{"compound": "ordered PbS₀.₇₅Te₀.₂₅", "space_group": "C2/m", "method": "PBEsol", "formation energy [eV per atom]": -0.49}
{"compound": "L12 CrPd₃", "space_group": "Pm3̄m", "system": "-1.5% uniaxial strain along [001]", "method": "r2SCAN+rVV10", "net magnetic moment [μB per atom]": 0.00}
{"compound": "BaMnGa₂Ge", "space_group": "P4/mmm", "system": "+1.2% biaxial strain in the (100) plane", "method": "revTPSS", "density of states within about 0.2 eV of the Fermi level [states/eV per atom]": 0.432}
{"compound": "Na₂CaCl₄", "space_group": "Cmmm", "method": "PET-OMat-S (machine-learned potential)", "lowest optical phonon at the zone centre (negative if imaginary) [cm⁻¹]": 59.01}
{"compound": "VPd₇", "space_group": "I4/mmm", "method": "PET-OMAD-S (machine-learned potential)", "elastic constant C44 [GPa]": 89.55, "Poisson's ratio (Hill average)": 0.343, "longitudinal speed of sound in a polycrystal [km/s]": 4.974, "transverse speed of sound in a polycrystal [km/s]": 2.434, "elastic Debye temperature [K]": 335.6}
{"compound": "TiSiC2", "space_group": "R3m", "method": "PBEsol", "volume [Å³ per atom]": 11.6}
{"compound": "MgSc₂In", "space_group": "Pmmm", "method": "MS-B86bl", "density of states within about 0.2 eV of the Fermi level [states/eV per atom]": 0.878}
{"compound": "TaRu3B", "space_group": "Pm-3m", "method": "r²SCAN", "electron-phonon coupling constant λ": 0.213, "electrons' mean free path at 300 K [nm]": 11.96}